DFT results

Task: estimate the MACE-MPA-0 (machine-learned potential) result for Zr3Nb3Au2 [R32].
Answer: transverse wave speed cT in a polycrystalline solid 2.200 km s⁻¹ and elastic-constant Debye temperature TD 274.8 K

Q: What does PET-OMat-S (machine-learned potential) give for monoclinic BiFe2Sb3F16 [No. 8]?
A: The transverse wave speed cT in a polycrystalline solid is 1.828 km s⁻¹ and the elastic-constant Debye temperature TD is 242.8 K.